Computed values

| formula | space group | functional | bulk modulus K [GPa] |
|---|---|---|---|
| MgY₂Zn | Fm3̄m, #225 | MACE-MPA-0 (machine-learned potential) | 44 |